[HSE06 on r2SCAN geometries] amorphous InGaZnO4 (cooled at 270 K/ps), O atom (bonded to 2 In and 2 Ga; 2.87 Å from the defect) at an O vacancy with one H 4.0 Å away (charge +1; as H on metal; the missing O was bonded to 1 In and 2 Zn; the metals nearest to the vacant site are Zn at 1.8 Å, In at 2.2 Å, Zn at 2.3 Å, In at 2.8 Å and Ga at 3.1 Å) (remark: such values missed their lab check; a learned potential made the glass; includes a lasting rearrangement of the glass): C_Q(¹⁷O) = 3.81 MHz
[ωB97X-D3(BJ)] intermediate of the gas-phase ligand exchange Ir(acac)(cod) + BCl3 → Ir(cod)Cl + BCl2OC(CH3)(CHC(CH3)(O)), singlet, with both the old and the new bonds; acac: acetylacetonate, cod: 1,5-cyclooctadiene: Ir-O internuclear distance for the bond broken in going from reactants to products = 2.11 Å, Mayer bond order of the Ir–O bond broken in the reaction = 0.35, B-Cl internuclear distance for the bond broken in going from reactants to products = 1.91 Å, Mayer bond order of the B–Cl bond broken in the reaction = 0.92, Ir–Cl distance (bond formed in the reaction) = 2.56 Å, Mayer bond order for the iridium–chlorine bond established in the course of the reaction = 0.36
[hybrid DFT (HSE06)] orthorhombic diantimony triselenide, Cl_i center, Δμi = 0 for all elements, relative to the elemental phases (remark: a lower state may be missing; the guest may have taken a host atom's site; not checked against measurements): defect formation energy with EF halfway between the VBM and CBM = 0.23 eV, ground-state defect charge for EF − EV = Eg/2 = 1 e, formation energy (charge +3, Fermi level at VBM) = -1.25 eV, formation energy (charge +1, Fermi level at VBM) = -0.49 eV
[HSE06 at r2SCAN's lattice] magnesium monoxide, (V_Mg + B_Mg) complex, charge state -1, Cs symmetry: average distance between the defect B atom and 2 neighboring O atoms = 1.383 Å
[harmonic transition-state theory on rev-vdW-DF2] reaction Ni(dmap)2* → Ni(CH3N(CH3)CHCH(CH3)O)(dmap)* + H* on Ni/Si-terminated NiSi(111) precovered with 3.9 CH3 per nm², 1.54 nm² cell, dmap: 1-dimethylamino-2-propoxide (remark: this method missed its lab check on clean surfaces' barriers; a bond is so stretched that an adsorbate may be little more than its pieces; the layer rearranges into a higher form than its reference, and a lower one may exist; may be too fast, as any rise to the separated fragments isn't counted): log10(kf/s⁻¹) at 200 °C = -6.9, log10(kf/s⁻¹) at 300 °C = -3.3, log10(kf/s⁻¹) at 400 °C = -0.8
[rev-vdW-DF2] unfunctionalized TiN(100), ordered monolayer of the amine C10H6F17N (R-NH2 → RNH2*, R = 1H,1H,2H,2H-perfluorodecyl) (remark: this kind of calculation missed its lab check): grafting density σ with minimum energy per molecule (σ = 2.8, 3.2 or 3.74) = 3.20 molecules/nm²
[r2SCAN ΔSCF] a-Ga-Zn-O (cation ratio Ga:Zn = 1:1), Ga atom (with a share of the trapped electrons; neighbours O at 1.85, 1.96 and 2.31 Å; nearest metal Zn at 2.47 Å; 2.63 Å from the defect) at an O vacancy holding one H (charge -1; as H on metal; the missing O was bonded to 2 Ga and 1 Zn; nearest metals Ga at 1.9 Å, Zn at 2.1 Å, Ga at 2.6 Å, Zn at 3.0 Å and Zn at 3.1 Å) (remark: not checked against measurements; a learned potential made the glass; metals trap two of the electrons; without the cell's charged background, about 0.2 eV higher per unit of positive charge): Ga 2p binding energy relative to the average for gallium in the defect-free film = -0.20 eV
[DFT (r2SCAN)] Al-site Ta at the coincidence interface of RuAl(110) on O-terminated α-quartz SiO2(0001), 1.26 nm² of interface per solute atom, surface cell ratio 10:6, relative rotation 0°, residual SiO2 strain 1.1% / -1% (remark: not checked against measurements; an idealized interface, with no sites tried inside the SiO2; the partner has distorted; may not be fully relaxed; the host has moments that may be an artifact; the interface was relaxed in a higher electronic state): ΔE_seg for the lowest-energy segregation site, bulk RuAl substitutional reference (negative = attractive) = 0.49 eV
[transition-state theory on RPBE with r2SCAN+rVV10's prefactor] a single Bi adatom on Al(110) (remark: the same calculation in r2SCAN+rVV10 missed its lab check on barriers; the prefactor is assumed, and may be tenfold off): per-path rate constant for adatom exchange with a surface atom at 25 °C = 16 s⁻¹, per-path rate constant for adatom exchange with a surface atom at 100 °C = 2400 s⁻¹, per-path rate constant for adatom exchange with a surface atom at 250 °C = 720000 s⁻¹, per-path rate constant for adatom exchange with a surface atom at 400 °C = 1.7e+07 s⁻¹
[RPBE on r2SCAN geometries] Be_Mo in a-MoN, mean across local environments, one per site (remark: not checked against measurements; a learned potential made the glass; some hops differ from the host atom's; only 1 site gave a value; sites were chosen for an easy hop of the host's atom): defect-pair binding energy with a neighbouring V_Mo (positive: attractive, negative: repulsive) = 0.46 eV, ΔQ relative to Mo self-diffusion (ΔEm − Eb, vacancy mechanism, Eb > 0 for attraction) = -0.81 eV
[RPBE//r2SCAN+rVV10] α-cristobalite SiO2(101) with 4.9 single silanols per nm², reaction O-ZnMe* + H → O-Zn* + CH4 (ligand's removal by a hydrogen atom; following O-H* + ZnMe2 → O-ZnMe* + CH4; the grafted Zn is bonded to one O of the surface), 1.63 nm² cell (remark: not checked against measurements): activation energy with respect to the adsorbed reactant = 0.41 eV, energy of the transition state above the separated reactants = 0.45 eV, reverse activation energy from the adsorbed products = 1.92 eV, overall kinetic barrier for reaction and desorption (largest cumulative climb between any state and a later one) = 0.45 eV
[detailed balance with unit sticking on RPBE//rev-vdW-DF2] CH3NH2 on the Al-terminated (110) surface of D0₂₃ ZrAl3 (remark: the same calculation in rev-vdW-DF2 missed its lab check on binding energies): log10 of the desorption rate constant in s⁻¹ at 200 °C = 10.3, log10 of the desorption rate constant in s⁻¹ at 300 °C = 11.3, log10 of the desorption rate constant in s⁻¹ at 400 °C = 12.0